## MgHgO2 [P63/mmc]
PET-OMAD-S (machine-learned potential) results
elastic stiffness c11: 137.7 GPa
elastic stiffness c12: 46.44 GPa
elastic stiffness c13: 56.09 GPa
elastic stiffness c33: 402.5 GPa
elastic stiffness c44: -9.79 GPa

## Hf2V3Cu [R-3m], on the lattice of Hf2V3Pt
HSEsol+SOC results
electronic density of states near the Fermi level (within about 0.2 eV): 0.849 states/eV per atom

## RuAl5 [Pmmm]
MACE-MPA-0 (machine-learned potential) results
Voigt–Reuss–Hill shear modulus: 51.99 GPa
aggregate Young's modulus Y (VRH): 136.9 GPa
polycrystalline Poisson's ratio ν (Hill average): 0.317
longitudinal sound speed in the polycrystalline material: 6.685 km s⁻¹
polycrystalline transverse sound velocity: 3.461 km s⁻¹
Debye temperature from elastic constants: 467.2 K

## yttrium lutetium aluminum oxide Y$_{2}$LuAlO [P4/mmm, #123], at 15 GPa
vdW-DF2 results
electronic density of states near the Fermi level (within about 0.2 eV): 0.533 states/eV per atom